{"formula": "Bi4 cluster on Ru(0001)", "case": "lowest-energy structure found, unreacted with the surface", "xc": "RPBE", "remark": "the same calculation in r2SCAN+rVV10 missed its lab check; a larger cell may hold a lower, longer shape", "cluster binding energy per atom vs. separated adatoms on the surface (positive = bound) [eV]": 0.03, "dissociation energy for loss of one atom as an isolated adatom [eV]": -0.03, "binding energy per atom relative to free atoms (positive = bound) [eV]": 3.63, "energy required to break up into separate 2- and 2-atom clusters on the surface [eV]": -0.05}
{"formula": "TaC(100)-supported Ti_2 cluster (bare support)", "case": "lowest-energy structure found, unreacted with the surface", "xc": "r2SCAN+rVV10", "remark": "this method missed its lab check", "cluster binding energy per atom vs. separated adatoms on the surface (positive = bound) [eV]": 0.44, "dissociation energy for loss of one atom as an isolated adatom [eV]": 0.87, "formation energy per atom relative to the bulk metal [eV]": 0.87, "binding energy per atom relative to free atoms (positive = bound) [eV]": 4.00}